Calculated properties

[PET-MAD-S 1.6 (machine-learned potential)] tetragonal Ta₁₆Cu₂Au₂Al₃Ga (I422): bulk modulus = 189 GPa
[MACE-MPA-0 (machine-learned potential)] Sr3In4Ga2 (C2/m): bulk modulus = 32 GPa
[PBEsol] orthorhombic Na₂LiNb₃Rh₃In₃ (Imm2): bulk modulus = 138 GPa
[PBEsol] SrMg2Ag (Cmcm): bulk modulus = 35 GPa
[rVV10] monoclinic CrSeI (P2₁/m): bulk modulus = 27 GPa
[MACE-MPA-0 (machine-learned potential)] monoclinic Na₆MgSn₂ (C2/m): bulk modulus = 16 GPa
[PBEsol] tetragonal VCo₈ (I4/mmm) (remark: doubtful): bulk modulus = 237 GPa
[MACE-MPA-0 (machine-learned potential)] Mn3Fe9CoNi2 (Cm): bulk modulus = 97 GPa
[r2SCAN] monoclinic TiV₂MoSi₂ (Pm): bulk modulus = 186 GPa
[PBEsol] Ti2Rh3Cu (P-3m1): bulk modulus = 219 GPa
[rVV10] monoclinic Hf₂TaS₄Se₂ (C2/m): bulk modulus = 39 GPa
[BEEF-vdW] cubic Ba₄S₃O (P-43m): bulk modulus = 31 GPa
[SevenNet-l3i5 (machine-learned potential)] tetragonal AlFeNi₂C (P4/mmm): bulk modulus = 224 GPa
[PET-MAD-S 1.6+D3(BJ) (machine-learned potential)] triclinic Sn₂SiGe₃Se₁₂ (P1): bulk modulus = 24 GPa
[PET-OMat-S (machine-learned potential)] tetragonal CsCuBr₃ (I4/mmm): bulk modulus = 11 GPa
[PET-OMat-S (machine-learned potential)] tetragonal V₂In (I4/mmm): bulk modulus = 127 GPa